First-principles data

formula & case & functional & theoretical minimum vertical band gap [eV] \\
\hline
ZnS & (101̄0) surface slab, about 10 Å thick, with Te for the outermost S & HSE06@PBE & 1.609 \\